adlayer of CO on the Si-terminated (111) surface of NiSi2, surface cell area 1.15 nm² by rev-vdW-DF2 (remark: not checked against measurements) -> mean adsorption energy (per adsorbate, negative for favorable adsorption) at a surface density of 0.9 nm⁻² -0.26 eV, mean adsorption energy (per adsorbate, negative for favorable adsorption) at a surface density of 3.5 nm⁻² -0.35 eV, mean adsorption energy (per adsorbate, negative for favorable adsorption) at a surface density of 5.2 nm⁻² -0.35 eV
an adlayer of CH3 on Ru(10-11), 0.93 nm² cell by r²SCAN+rVV10//rev-vdW-DF2 -> mean adsorption energy (per adsorbate, negative for favorable adsorption) at a surface density of 10.8 nm⁻² -1.82 eV
adsorption layer of C6H6 on the molybdenum/nitrogen-terminated (001) facet of beta-phase Mo2N, surface cell area 1.62 nm² by rev-vdW-DF2 (remark: not checked against measurements; at best metastable in rev-vdW-DF2; a forced packing, past saturation) -> mean adsorption energy (per adsorbate, negative for favorable adsorption) at a surface density of 3.1 nm⁻² -1.40 eV, mean adsorption energy (per adsorbate, negative for favorable adsorption) at a surface density of 3.7 nm⁻² -0.35 eV
adsorbed CH3 layer on N-terminated ε-phase TaN(10-11), surface cell area 1.12 nm² by optB88-vdW//rev-vdW-DF2 (remark: not checked against measurements) -> mean adsorption energy (per adsorbate, negative for favorable adsorption) at a surface density of 0.9 nm⁻² -2.77 eV, mean adsorption energy (per adsorbate, negative for favorable adsorption) at a surface density of 3.6 nm⁻² -2.79 eV, mean adsorption energy (per adsorbate, negative for favorable adsorption) at a surface density of 5.4 nm⁻² -2.62 eV, mean adsorption energy (per adsorbate, negative for favorable adsorption) at a surface density of 7.1 nm⁻² -2.50 eV, mean adsorption energy (per adsorbate, negative for favorable adsorption) at a surface density of 8.9 nm⁻² -2.24 eV, mean adsorption energy (per adsorbate, negative for favorable adsorption) at a surface density of 10.7 nm⁻² -2.02 eV
adlayer of cod on Al-terminated θ-CuAl2(001), 1.83 nm² cell, cod: 1,5-cyclooctadiene by RPBE//rev-vdW-DF2 (remark: not checked against measurements; the surface itself rearranges; a forced packing, past saturation) -> mean adsorption energy (per adsorbate, negative for favorable adsorption) at a surface density of 3.8 nm⁻² 1.16 eV
chd (1,3-cyclohexadiene) adsorbed on Ir(211), 1.82 nm² cell, chd: 1,3-cyclohexadiene by r²SCAN+rVV10//rev-vdW-DF2 (remark: not checked against measurements) -> mean adsorption energy (per adsorbate, negative for favorable adsorption) at a surface density of 3.8 nm⁻² -2.05 eV
an adlayer of AlCl on Al-terminated Al3Ta(110), 1.4 nm² cell by r²SCAN+rVV10//rev-vdW-DF2 (remark: not checked against measurements; at best metastable in rev-vdW-DF2) -> mean adsorption energy (per adsorbate, negative for favorable adsorption) at a surface density of 0.7 nm⁻² -1.85 eV, mean adsorption energy (per adsorbate, negative for favorable adsorption) at a surface density of 7.2 nm⁻² -2.36 eV, mean adsorption energy (per adsorbate, negative for favorable adsorption) at a surface density of 10.8 nm⁻² -2.12 eV, mean adsorption energy (per adsorbate, negative for favorable adsorption) at a surface density of 11.5 nm⁻² -1.98 eV
AlCl/Co(0001), surface cell area 0.85 nm² by RPBE//rev-vdW-DF2 (remark: not checked against measurements; a forced packing, past saturation; the program warned about an electronic state) -> mean adsorption energy (per adsorbate, negative for favorable adsorption) at a surface density of 11.8 nm⁻² -1.40 eV
an adlayer of iPr-dad on Co/Si-terminated CoSi(100), 1.56 nm² cell, iPr-dad: 1,4-diisopropyl-1,4-diazabutadiene by r²SCAN+rVV10//rev-vdW-DF2 (remark: not checked against measurements; a forced packing, past saturation; the slab's lower magnetic state isn't used) -> mean adsorption energy (per adsorbate, negative for favorable adsorption) at a surface density of 3.2 nm⁻² -0.74 eV
an adlayer of AlCl on Pt(111), 1.29 nm² cell by r²SCAN+rVV10//rev-vdW-DF2 (remark: not checked against measurements) -> mean adsorption energy (per adsorbate, negative for favorable adsorption) at a surface density of 12.4 nm⁻² -3.36 eV
PF3/Rh(211), surface cell area 1.07 nm² by optB88-vdW//rev-vdW-DF2 -> mean adsorption energy (per adsorbate, negative for favorable adsorption) at a surface density of 6.6 nm⁻² -1.38 eV
adsorbed AlCl on the Al/Rh-terminated (110) surface of RhAl, surface cell area 1.01 nm² by optB88-vdW//rev-vdW-DF2 (remark: not checked against measurements) -> mean adsorption energy (per adsorbate, negative for favorable adsorption) at a surface density of 1.0 nm⁻² -2.96 eV, mean adsorption energy (per adsorbate, negative for favorable adsorption) at a surface density of 3.0 nm⁻² -2.99 eV, mean adsorption energy (per adsorbate, negative for favorable adsorption) at a surface density of 4.0 nm⁻² -2.98 eV, mean adsorption energy (per adsorbate, negative for favorable adsorption) at a surface density of 4.9 nm⁻² -2.94 eV, mean adsorption energy (per adsorbate, negative for favorable adsorption) at a surface density of 5.9 nm⁻² -2.91 eV, mean adsorption energy (per adsorbate, negative for favorable adsorption) at a surface density of 6.9 nm⁻² -2.86 eV
adlayer of C6H6 on the Si-terminated (110) surface of Mo5Si3, surface cell area 1.68 nm² by RPBE//rev-vdW-DF2 (remark: not checked against measurements) -> mean adsorption energy (per adsorbate, negative for favorable adsorption) at a surface density of 4.2 nm⁻² 0.35 eV
an adlayer of CO on Ni-terminated δ-Ni2Si(100) (axes b < a < c), 1.05 nm² cell by RPBE//rev-vdW-DF2 (remark: not checked against measurements) -> mean adsorption energy (per adsorbate, negative for favorable adsorption) at a surface density of 11.5 nm⁻² -0.61 eV
an adlayer of CH3 on W(110), 1.14 nm² cell by r²SCAN+rVV10//rev-vdW-DF2 (remark: at best metastable in rev-vdW-DF2; a forced packing, past saturation) -> mean adsorption energy (per adsorbate, negative for favorable adsorption) at a surface density of 14.1 nm⁻² -1.23 eV
adsorbed CO on the Al/Sc-terminated (111) surface of Al3Sc, surface cell area 1.16 nm² by RPBE//rev-vdW-DF2 (remark: not checked against measurements; at best metastable in rev-vdW-DF2) -> mean adsorption energy (per adsorbate, negative for favorable adsorption) at a surface density of 0.9 nm⁻² -0.79 eV, mean adsorption energy (per adsorbate, negative for favorable adsorption) at a surface density of 12.1 nm⁻² -0.16 eV, mean adsorption energy (per adsorbate, negative for favorable adsorption) at a surface density of 13.8 nm⁻² -0.09 eV